Al7ScN8 (Cm), iridium-on-scandium substitution, alloy with ordered site occupancies / G₀W₀@r²SCAN + r²SCAN relaxation energies (remark: spin-orbit coupling matters here, and is left out; less sure for a partly filled d or f shell; the host's gap may be too narrow; not converged with the cell's size; not checked against measurements) / transition level above valence band (+2/+1) 2.06 eV
loss of one O atom from adsorbed HCOOH to the Pt(111) surface, leaving CHOH* and O* / optB88-vdW//rev-vdW-DF2 (remark: the same calculation in rev-vdW-DF2 missed its lab check) / activation barrier from the adsorbed reactant 1.52 eV / energy of the transition state relative to the gas-phase reactant 0.87 eV
aqueous [Ni(NH3)5(H2O)]³⁺ ion, octahedral coordination, spin doublet / B3LYP-D4/C-PCM with no outer waters / highest harmonic wavenumber 3815 cm-1
surface reaction IrCl(CO)3* → Ir(CO)3* + Cl* over IrSi(011), Si-terminated, axes b < a < c, with a preadsorbed H density of 10.2 per nm², supercell area of 1.57 nm² / rev-vdW-DF2 (remark: the layer rearranges into a higher form than its reference, and a lower one may exist) / Ir-Cl distance in the transition state (breaking bond) 3.00 Å / magnitude of the transition state's imaginary frequency (rigid slab) 47 cm-1 / net Bader charge on the adsorbate in the transition state -1.41 e / zero-point correction to the forward barrier 0.01 eV
HCOOH* → HCOO* + H* on Mo(110) precovered with 1.7 (CH3)3CN/nm², supercell area of 1.75 nm² / optB88-vdW//rev-vdW-DF2 (remark: the same calculation in rev-vdW-DF2 missed its lab check on clean surfaces' barriers; any barrier to entering the layer is left out; further bonds break past the saddle) / energy of the transition state relative to the gas-phase reactant -1.28 eV
an O vacancy near the interface of orthorhombic HfO2(100) on amorphous SiO2, 1.9 Å into the amorphous SiO2 from interface 1, total charge 0, reaction: Si-Si + H2 → Si-H + H-Si / r²SCAN + harmonic transition-state theory (remark: one path at one site in one model; may include a change elsewhere in the stack; only H's modes are counted; no tunnelling; not checked against measurements) / kinetic isotope effect on the forward rate, hydrogen over deuterium (at 125 °C) 1.8 / kinetic isotope effect on the forward rate, hydrogen over deuterium (at 400 °C) 1.9
(110)-oriented copper with 16.7 × 10¹⁴ sulfur atoms/cm² added to its bare surface, recoil ejection of S from the surface, one trajectory with 5.734 eV imparted along the outward normal to the topmost atom, S, held to the surface by 4 S-Cu bonds, 0.72 nm² surface cell at 0 K / r²SCAN molecular dynamics / kinetic energy of the S along the normal (at 9.11 fs) 5.07 eV / kinetic energy of the S along the normal (at 19.53 fs) 3.59 eV / kinetic energy of the S along the normal (at 32.38 fs) 2.21 eV / kinetic energy of the S along the normal (at 45.71 fs) 1.43 eV / kinetic energy of the S along the normal (at 66.15 fs) 0.78 eV / kinetic energy of the S along the normal (at 91.38 fs) 0.43 eV
gas-phase protolysis of the titanium complex Ti(CH3CH(CH3)O)4 by N2H4 to give Ti(CH3CH(CH3)O)3(NH2NH) + CH3CH(CH3)OH / PBE0-D3(BJ)//ωB97X-D3(BJ) (remark: the same calculation in ωB97M-V missed its lab check on transition metals' reaction enthalpies) / reaction enthalpy at 298 K 45.1 kJ/mol
unsupported 6-cation-layer (001) slab cleaved from ferroelectric o-ZrO2 (Pca21), c-polar, 1×2 cell, 2 OH⁻ on the +P face and 2 H⁺ on the −P face, 1 Y-for-Zr and 1 H interstitial per 53 Å² cell, dopants in the surface cation layer at the +P end / one-shot HSE06 on r²SCAN+rVV10 orbitals and geometries (remark: not checked against measurements; includes a lasting rearrangement of the host; sensitive to the arrangement of H; the k-mesh can miss a band edge) / ionisation energy (polarization's positive face) 7.00 eV / ionisation energy (polarization's negative face) 6.58 eV / electron affinity (polarization's positive face) 1.72 eV / electron affinity (polarization's negative face) 1.30 eV / calculated band gap (counting any surface states) 5.28 eV
β-Si3N4(0001) with 6.0 NH2 and 6.0 NH per nm², band of the scissor of NH2 bonded to Hf and Si (one mode per cell) at the reacting site after the step N-Hf(NH2)(NMe2)2* + NH3 → N-Hf(NH2)2(NMe2)* + HNMe2 (earlier: Hf(NMe2)4 binds at N-H and loses NMe2 as HNMe2, then NH3 replaces the grafted group's NMe2 with NH2, releasing HNMe2), 1.5 nm² cell / DFT (PBEsol) (remark: such values missed their lab check in r2SCAN+rVV10; another conformer than in r2SCAN+rVV10; the product may have lower forms) / harmonic wavenumber 1510 cm-1
chromium-doped GaN, rocksalt phase, doping level 4.17% of cation sites, zero pressure, one Ga46Cr2N48 SQS / r²SCAN+rVV10 / volume per cation site 18.63 Å³ / net spin moment of the cell (from a start with parallel spins) 6 μB
magnesium oxide (MgO) (Fm-3m), boron–titanium defect pair (B(Mg)–Ti(Mg)), -1 charge state, spin-1, near-Cs symmetry / PBEsol on HSE06 geometries / net spin on all the B atoms 0.44 electrons / net spin on all the Mg atoms 0.08 electrons / net spin on all the O atoms 0.35 electrons / net spin on all the Ti atoms 1.13 electrons
a single Na adatom on Si(100)-(2×1), with one Cl on each dimer atom / r²SCAN+rVV10 (remark: may depend on the cell and k-mesh) / distance to the nearest Cl atom (at the easiest hop's saddle) 2.55 Å / height above the clean surface's outermost atom (at the easiest hop's saddle) 1.18 Å / magnitude of its Hirshfeld spin moment (at the easiest hop's saddle) 0.00 μB
NbC (Fm-3m), Ir migration by the vacancy mechanism, on Nb's site, paired with a vacancy of Nb / PBEsol on r²SCAN geometries (remark: not checked against measurements; the ideal crystal is unstable in this method) / solute-vacancy binding energy (positive if they attract) 0.26 eV
gaseous LaCl2(NEt2), name: dichloro(diethylamido)lanthanum / CCSD(T)//ωB97X-D3(BJ) (remark: not checked against measurements) / vertical ionization energy 8.35 eV / adiabatic ionization energy 7.53 eV / vertical electron affinity 0.90 eV / adiabatic electron affinity 1.02 eV / anion vertical detachment energy 1.12 eV
bixbyite indium oxide (Ia-3), selenium-on-oxygen substitution, total magnetic moment 1 μB for q = +5 and 0 μB for q = +4 / HISS (remark: it has rearranged away from the named sites; one charge is never the lowest (negative U); an unsure charge correction; the host also self-traps holes; such barriers missed their lab check, and real ones can be far lower) / classical capture barrier from the configuration-coordinate curves (hole capture at charge +4) 0.07 eV / Marcus capture barrier (hole capture at charge +4) 0.07 eV
amorphous In-Ga oxide (In:Ga = 1:2), 13 non-hydroxyl O atoms (those within 4 Å of the defect) at interstitial H (charge +1; as a hydroxyl; nearest metals Ga at 2.5 Å, In at 2.6 Å, Ga at 2.6 Å, In at 2.7 Å and In at 2.9 Å) / r2SCAN meta-GGA (remark: not checked against measurements; a learned potential made the glass; without the cell's charged background, about 0.2 eV higher per unit of positive charge) / mean initial-state O 1s binding-energy shift (relative to the same atoms without the defect) 0.09 eV
clean anatase (101) face of TiO2, reaction TiCl4 → TiCl3* + Cl* (dissociative adsorption), cell area 1.16 nm² / r²SCAN+rVV10 (remark: this method missed its lab check on barriers) / activation barrier (from the adsorbed state) 0.33 eV / transition-state energy (relative to the separated reactants) -1.45 eV / reverse barrier 0.25 eV / overall barrier (largest rise from any state to a later one) 0.33 eV
low-cristobalite SiO2 (101) facet terminated by single silanols at 4.9/nm², surface O atom (bonded to Si, and to W of the adsorbate; 0.4 Å below the adsorbate-free surface's top heavy atom) beside the adsorbed product of the step O-W(NtBu)2(NMe2)* + O3 → O-W(NtBu)2(NMeCH2-OOOH)* (earlier: W(NtBu)2(NMe2)2 binds at O-H and loses NMe2 as HNMe2), at a coverage of 0.61/nm² / r²SCAN on r²SCAN+rVV10 geometries (remark: the product may have lower forms) / Bader charge of O (ground state) -1.43 e / Bader charge of O (with the core hole, counting its charge) -0.83 e
reaction Rh(CH3C(O)CHC(CH2)O)(acac)2* → Rh(acac)2* + CH3C(O)CHC(CH2)O* on Rh(100), acac: acetylacetonate / harmonic transition-state theory on RPBE//rev-vdW-DF2 (remark: close to its periodic image, so may depend on the cell's size; the barrier may be too low, as DFT didn't follow the whole path) / log10 of the forward rate constant in s⁻¹ (200 °C) 1.6 / log10 of the forward rate constant in s⁻¹ (300 °C) 3.6 / log10 of the forward rate constant in s⁻¹ (400 °C) 5.0 / log10 of the backward rate constant in s⁻¹ (300 °C, per site at unit coverages) 2.8
reaction IrO(hfac)* → Ir(hfac)* + O* on the iridium (100) surface, hfac: hexafluoroacetylacetonate / harmonic transition-state theory on optB88-vdW//rev-vdW-DF2 (remark: the same calculation in rev-vdW-DF2 missed its lab check on barriers; the barrier may be far too high, as the path may not begin at the reactant's lowest pose) / log10 of the forward rate constant in s⁻¹ (200 °C) 5.1 / log10 of the forward rate constant in s⁻¹ (300 °C) 6.4 / log10 of the forward rate constant in s⁻¹ (400 °C) 7.3 / log10 of the backward rate constant in s⁻¹ (300 °C, per site at unit coverages) 6.1
ditantalum nitride (Ta2N) (P-3m1), free-standing 0.71 nm thick (10-10) film, 8-layer slab, Ta-terminated on both sides, outermost Ta–Ta interlayer spacing 0.89 Å before relaxation, transport along [1-210] at 300 K / PBEsol on rescaled r²SCAN geometries (remark: not checked against measurements; functionals differ widely on its moments) / ballistic conductance per width 7.36 G₀/nm / ballistic conductance per cross-sectional area 0.807 ×10¹⁵ S/m² / ratio to the bulk's ballistic conductance per area 1.17 / ratio to the bulk's conductivity (at the same constant relaxation time) 0.617
LaAlO3 in the amorphous state, reaction La-O + HBr → La-Br + H-O of one molecule with one La-O bond, averaged over 3 representative bonds / rev-vdW-DF2 on r²SCAN+rVV10 geometries (remark: the same calculation in r2SCAN+rVV10 missed its lab check on reaction energies; a learned potential made the glass; the search is unsure in glasses with a metal; at some sites the attacked bond doesn't fully break; at some sites it includes a lasting rearrangement of the glass) / reaction energy (from the free gas and the empty glass, negative if favourable) 0.68 eV
ScAl2 (Fd-3m), free-standing 2.4 nm thick (111) film, 21-atomic-layer slab, Al-terminated on both sides, unrelaxed spacing of 1.64 Å to the subsurface Sc layer / r2SCAN meta-GGA / relaxed interlayer spacing (layers 1 and 2 from the top) 1.461 Å / relaxed interlayer spacing (layers 2 and 3 from the top) 0.678 Å / relaxed interlayer spacing (layers 3 and 4 from the top) 0.605 Å